Simulation summary

hybrid DFT (HSE06) predicts that tetragonal Sc₃CoIn₂ (space group P4/mmm) has a formation energy from the elements of -0.58 eV/atom.